Calculated properties

We ran r²SCAN with HSE06 band edges on Fe<sub>Ti</sub> in anatase (titanium dioxide) (remark: a charge may not be stable; a further charge may be stable; this method missed its lab check) and found that its lowest stable charge state is -2 e.
We ran DD-RSH-CAM on Cr<sub>i</sub> in magnesium oxide in Fm-3m, #225 (remark: a lower state may be missing; this method missed its lab check) and found that its lowest stable charge state is 0.00 e.
We ran hybrid DFT (HSE06) on Co<sub>i</sub> in sphalerite zinc telluride (remark: a lower state may be missing; a charge may not be stable; this method missed its lab check) and found that its lowest stable charge state is -1 e.
We ran hybrid DFT (HSE06) on Pt<sub>Y</sub> in cubic yttrium oxide in Ia-3, #206 (24d Wyckoff site with 6 oxygen neighbors, average site–O distance 2.28 Å) and found that its lowest stable charge state is -3 e.
We ran r²SCAN with HSE06 band edges on Mn<sub>i</sub> in beta-silicon nitride (remark: a lower state may be missing; a charge may not be stable; the carriers may be the host's own) and found that its lowest stable charge state is -4 e.
We ran hybrid DFT (HSE06) on Cr<sub>Hf</sub> in monoclinic hafnium oxide (remark: this method missed its lab check) and found that its lowest stable charge state is -2 e.
When Hf<sub>Ga</sub> in zinc blende gallium antimonide in F-43m, #216 is calculated with hybrid DFT (HSE06) (remark: a charge may not be stable; this method missed its lab check), the lowest stable charge state is -1 e.
We ran hybrid DFT (HSE06) on vanadium (V, which isn't a vacancy) on Al's site in Al7BN8 in Cm (an ordered alloy, on the 4b site with 4 N neighbours at a mean 1.90 Å) (remark: the carriers may be the host's own; a charge may not be stable; this method missed its lab check) and found that its lowest stable charge state is -2 e.
We ran hybrid DFT (HSE06) on Ru<sub>i</sub> in zinc blende cadmium sulfide (remark: a lower state may be missing; a further charge may be stable; this method missed its lab check) and found that its lowest stable charge state is 0.00 e.
We ran hybrid DFT (HSE06) on Ga on W's site in 2H-WS2 in P63/mmc (remark: not checked against measurements) and found that its lowest stable charge state is -2 e.
When Hf<sub>As</sub> in monoclinic arsenic triselenide in P2<sub>1</sub>/c, #14 (occupying 4e with 3 Se neighbours at an average 2.42 Å) is calculated with r²SCAN+rVV10 with HSE06 band edges (remark: a charge may not be stable; a further charge may be stable; this method missed its lab check), the lowest stable charge state is -3 e.
When Cl<sub>O</sub> in hexagonal lanthanum oxide (Wyckoff 1a site, coordinated by 6 La and 6 O, mean neighbour distance 2.94 Å) is calculated with hybrid DFT (HSE06) (remark: a further charge may be stable; this method missed its lab check), the lowest stable charge state is 0.00 e.
We ran DD-RSH-CAM on Mg<sub>Mo</sub> in 2H-molybdenum disulfide (remark: the carriers may be the host's own; a further charge may be stable) and found that its lowest stable charge state is -2 e.
When Cr on Al's site in α-AlF3 in R-3c is calculated with r²SCAN with HSE06 band edges (remark: a further charge may be stable; this method missed its lab check), the lowest stable charge state is -1 e.
We ran DD-RSH-CAM on P<sub>i</sub> in wurtzite indium nitride (remark: a lower state may be missing; this method missed its lab check) and found that its lowest stable charge state is 0.00 e.
We ran r²SCAN with HSE06 band edges on Ti<sub>i</sub> in FeSi-type ruthenium monosilicide in P2<sub>1</sub>3, #198 (remark: a lower state may be missing; a further charge may be stable; this method missed its lab check) and found that its lowest stable charge state is 0.00 e.
We ran hybrid DFT (HSE06) on Mg<sub>i</sub> in wurtzite beryllium oxide (remark: the carriers may be the host's own; a lower state may be missing; the guest may have taken a host atom's site; a further charge may be stable; this method missed its lab check) and found that its lowest stable charge state is 0.00 e.
We ran hybrid DFT (HSE06) on Zn<sub>C</sub> in 3C-silicon carbide in F-43m, #216 (remark: a further charge may be stable; a charge may not be stable) and found that its lowest stable charge state is -1 e.
We ran DD-RSH-CAM on La<sub>Al</sub> in ScAl<sub>7</sub>N<sub>8</sub> in Cm, #8 (ordered-alloy cell, site 2a, N coordination number 4, mean interatomic distance to these N atoms 1.91 Å) and found that its lowest stable charge state is -1 e.
When As<sub>N</sub> in wurtzite aluminum nitride is calculated with DD-RSH-CAM (remark: a further charge may be stable; a charge may not be stable), the lowest stable charge state is -1 e.
We ran r²SCAN with HSE06 band edges on interstitial Mg in CuAu-ordered GaAlAs2 in P-4m2 (an ordered alloy) (remark: a further charge may be stable; a lower state may be missing; the guest may have taken a host atom's site) and found that its lowest stable charge state is 0.00 e.
We ran r²SCAN with HSE06 band edges on Cu<sub>Zr</sub> in HZO in P2<sub>1</sub>, #4 (ordered alloy) (remark: a further charge may be stable; this method missed its lab check) and found that its lowest stable charge state is -3 e.
We ran DD-RSH-CAM on Ga on Ti's site in rhombohedral BaTiO3 in R3m (remark: this method missed its lab check) and found that its lowest stable charge state is -1 e.
When Sn<sub>Se</sub> in zinc blende ZnSe is calculated with r²SCAN with HSE06 band edges (remark: a further charge may be stable; a charge may not be stable), the lowest stable charge state is -2 e.
We ran r²SCAN with HSE06 band edges on W on In's site in InAl7N8 in Cm (an ordered alloy) (remark: a charge may not be stable) and found that its lowest stable charge state is -1 e.
We ran DD-RSH-CAM on Gd<sub>B</sub> in h-boron nitride and found that its lowest stable charge state is -1 e.
We ran hybrid DFT (HSE06) on B<sub>i</sub> in disilicon dinitride oxide in Cmc2<sub>1</sub>, #36 (remark: a lower state may be missing; the carriers may be the host's own; a charge may not be stable; this method missed its lab check) and found that its lowest stable charge state is -3 e.
When Ga<sub>Zr</sub> in zircon-type ZrSiO<sub>4</sub> is calculated with DD-RSH-CAM (remark: the carriers may be the host's own; a charge may not be stable; a further charge may be stable; this method missed its lab check), the lowest stable charge state is -3 e.
When Si<sub>i</sub> in monoclinic arsenic telluride is calculated with hybrid DFT (HSE06) (remark: a lower state may be missing; the guest may have taken a host atom's site; a further charge may be stable; this method missed its lab check), the lowest stable charge state is 0.00 e.